Calculated properties

RhGa2 in P4/mmm, on the lattice of CoGa2; LDA; density of states within about 0.2 eV of the Fermi level: 0.381 states/eV per atom; mean Fermi velocity: 8.295 10⁵ m/s